Simulation summary

BaInP (Pnma)
functional: r2SCAN meta-GGA
energy of formation: -1.0 eV per atom

C₄H₄N₈ (#14)
functional: r2SCAN meta-GGA
energy of formation: 0.1 eV per atom

melilite-type Be₂Nd₂GeO₇
functional: r2SCAN meta-GGA
energy of formation: -3.1 eV per atom

AlAsO₃ (#62)
functional: rev-vdW-DF2
energy of formation: -2.1 eV per atom

Dy2PdZn16 (R3m)
functional: r2SCAN meta-GGA
energy of formation: -0.3 eV per atom

CuNi₄Tb (#65)
functional: DFT (PBEsol)
energy of formation: -0.3 eV per atom

SnCu₂Rb₂Te₄ (#72)
functional: r2SCAN+rVV10
energy of formation: -0.6 eV per atom

Nb₃B₂ (#127)
functional: r2SCAN+rVV10
energy of formation: -0.7 eV per atom